a C dangling bond (backed by three Si) near the interface of SiO2 on 4H-SiC(1-100), 0.4 Å into the 4H-SiC from interface 1 / HISS (remark: one site in one model; one charge is only metastable; the same calculation in HSE06 failed its lab check) / E_t − E_v (+1/0), 4H-SiC: -0.26 eV
C3≡Si• dangling bond near the Al2O3/4H-SiC(0001) interface, 0.9 Å deep in 4H-SiC, interface 1, Si-face (0001) 4H-SiC/Al2O3 / hybrid DFT (HSE06) (remark: one site in one model; this method failed its lab check) / E_t − E_v (+1/0), 4H-SiC: 1.66 eV / E_t − E_v (0/-1), 4H-SiC: 2.52 eV